DFT results

first intermediate in the aqueous oxidation of the Si-Si bond of Si(SiH3)F2-SiH3 (a cluster model of silicon) by H2O2, 1 further explicit water, etchant at 1 mol/L, multistep oxidation; at this point: adduct | B3LYP-D4/C-PCM | length of the Si–Si bond to the leaving group 2.350 Å | internuclear separation R(Si–O) of the new bond 1.845 Å | angle of the new bond relative to the bond to the leaving group 116 °
the intermediate in the aqueous cleavage of the Si-Si bond of SiH(SiH3)2-SiH3 (a cluster model of silicon) by HF, 1 further explicit water, etchant at 1 mol/L, associative path; at this point: adduct | B3LYP-D4/C-PCM | length of the Si–Si bond to the leaving group 2.566 Å | internuclear separation R(Si–F) of the new bond 1.773 Å | angle of the new bond relative to the bond to the leaving group 173 °
intermediate of HO2⁻-mediated oxidation of the Si–Si bond of SiH(SiH3)2–SiH3, a cluster model of silicon, in water, 6 further explicit waters, etchant at 1 mol/L, multistep oxidation; at this point: with the bond whole | B3LYP-D4/C-PCM | length of the Si–Si bond to the leaving group 2.356 Å
first intermediate in the aqueous cleavage of the Si-Si bond of SiH3-SiH3 (a cluster model of silicon) by NH2O⁻, 3 further explicit waters, etchant at 1 mol/L, associative path; at this point: adduct | B3LYP-D4/C-PCM | length of the Si–Si bond to the leaving group 2.356 Å | internuclear separation R(Si–O) of the new bond 1.948 Å | angle of the new bond relative to the bond to the leaving group 93 °